Calculated properties

Task: estimate the r2SCAN+SOC result for orthorhombic Ba3SrPd2Ag6Ga8 (No. 42) (remark: doubtful: it includes the strain energy of another functional's geometry).
Answer: enthalpy of mixing ΔH_mix from the P-4m2 end members Ba2PdAg3Ga4 and Sr2PdAg3Ga4 -1.75 meV atom⁻¹